Task: estimate the HSE06 on r2SCAN geometries result for an O atom (bonded to 1 Ga and 2 Zn at 1.82 to 1.88 Å) in amorphous InGaZnO4 of low density (5.24 g/cm³) (defect-free, quenched sample 1) (remark: such values missed their lab check; a learned potential made the glass).
Answer: ¹⁷O NMR quadrupolar coupling parameter C_Q 4.98 MHz

Task: estimate the transition-state theory with Eckart tunneling on r2SCAN-D4//ωB97X-D3(BJ) result for the formation of GeH₃SiH₃ from SiH₄ and GeH₂ via gas-phase insertion (remark: the same calculation in ωB97M-V missed its lab check on rates; overstated, as the saddle lies below the reactants; may be far slower at low pressure).
Answer: log10(k∞/cm³ molecule⁻¹ s⁻¹) at 100 °C -9.3, log10(k∞/cm³ molecule⁻¹ s⁻¹) at 200 °C -9.3, log10(k∞/cm³ molecule⁻¹ s⁻¹) at 300 °C -9.3 and log10(k∞/cm³ molecule⁻¹ s⁻¹) at 400 °C -9.4

Q: What does HSE06 on r2SCAN geometries give for interstitial Al at the Lomer edge dislocation in Si (Fd-3m) (Burgers vector 1/2⟨110⟩, line along ⟨110⟩, glide plane (001), core structure: 5/7 ring, one defect per 15.4 Å of line) (remark: the same calculation in r2SCAN missed its lab check; the crystal between the cell's cores is strongly sheared)?
A: The binding energy to the dislocation (positive = attractive) at a Fermi level 0.23 eV above the VBM is 1.26 eV and the binding energy to the dislocation (positive = attractive) at a Fermi level 0.93 eV above the VBM is 2.16 eV.

Task: estimate the r2SCAN+rVV10//rev-vdW-DF2 result for MoCl₅* + Si* -> MoCl₄* + SiCl* on Mo (321) (remark: this method puts whole depositions too far uphill).
Answer: reaction energy relative to isolated adsorbed species, without coadsorbate interactions 0.26 eV

Q: What does CCSD(T)//ωB97X-D3(BJ) give for the gas-phase dissociation HfCpF2 → HfF2 + Cp (remark: not checked against measurements; the spin-orbit correction may lower a closed shell slightly too much)?
A: The 0 K bond dissociation energy is 4.19 eV.

Q: What does transition-state theory on HSE06-D3(BJ)//r2SCAN+rVV10 give for the reaction O-SiH(NMe2)2* + H2O2 → O-Si(NMe2)2(OH)* + H2O (oxidant's insertion; following O-H* + SiH(NMe2)3 → O-SiH(NMe2)2* + HNMe2; the grafted Si is bonded to one O of the surface) on hydroxylated (101) surface of α-cristobalite SiO₂, 4.9 OH nm⁻², all single silanols (1.63 nm² surface cell) (remark: not checked against measurements)?
A: The log10 k (s⁻¹) for barrier crossing from the adsorbed state, 300 °C is 2.9 and the log10 k (s⁻¹) for barrier crossing from the adsorbed state, 400 °C is 4.5.

Q: What does r2SCAN+rVV10//rev-vdW-DF2 give for the decomposition of surface-bound CHCHCHCHC to surface-bound CHCCHCHC and hydrogen adatom on W(110) (remark: not checked against measurements)?
A: The reaction energy relative to isolated adsorbed species, without coadsorbate interactions is -1.01 eV.

Task: estimate the r2SCAN result for Pt-site Fe at the (111) ISF in cubic platinum (Fm3̄m) (remark: this method probably overstates the magnetism).
Answer: iron Bader net charge at the nearest site to the fault plane 1.06 e, nearest-neighbor distance of Fe on the site nearest the fault plane 2.745 Å, QTAIM charge of Fe at a site remote from the fault 1.06 e, dNN(Fe) far from the fault 2.734 Å and relaxation volume at a bulk-like site far from the fault plane -2.2 Å^3

Task: estimate the HSE06+rVV10 on r2SCAN+rVV10 geometries result for one Fe atom on a perfect, vacancy-free 1H-WSe₂ ML sheet (freestanding) (remark: the same calculation in r2SCAN+rVV10 missed its lab check; the saddle is unconfirmed).
Answer: energy of the transition state for crossing the sheet, with the free atom as zero 0.09 eV

Task: estimate the unimolecular rate theory on ωB97M-V//PBE0-D3(BJ) result for gaseous SiCl3N(CH3)2 (10 Pa partial pressure, N₂ buffer gas at 100 Pa) (remark: this method missed its lab check on main-group rates).
Answer: upper bound on the total one-step unimolecular decomposition rate constant, as log10(k/s⁻¹), at 100 °C -31.4, upper bound on the total one-step unimolecular decomposition rate constant, as log10(k/s⁻¹), at 200 °C -20.7, upper bound on the total one-step unimolecular decomposition rate constant, as log10(k/s⁻¹), at 300 °C -13.7, upper bound on the total one-step unimolecular decomposition rate constant, as log10(k/s⁻¹), at 400 °C -8.8 and minimum possible temperature for the overall single-step unimolecular decomposition rate to reach 0.01 s⁻¹ 610 °C

Q: What does ωB97X-D3(BJ) give for the gas-phase reaction MoOF4 + Si(OH)(CH3)(OSiH3)2 → MoO(OSi(CH3)(OSiH3)2)F3 + HF (second reactant: a molecular model of a silanol beside a methyl; surface modeled: a low-k organosilicate) (remark: the new group bends back onto the metal, which a surface may not allow)?
A: The ΔS_rxn at 298 K and 1 bar is -56.8 J/(mol K) and the ZPE correction to ΔH_rxn is -3.1 kJ mol⁻¹.

Task: estimate the rev-vdW-DF2//r2SCAN+rVV10 result for the ligand transfer O* + BBr3 → O-BBr2* + Br*, which hands Br to a top Al atom (originally bonded to 3 O) on α-Al₂O₃ (0001), clean surface (1.37 nm² surface cell) (remark: not checked against measurements).
Answer: activation energy Ea, referenced to the adsorbed state 0.12 eV, ETS relative to the separated reactants -0.59 eV, reverse barrier 2.56 eV and highest overall barrier between any state and a later state on the energy profile 0.12 eV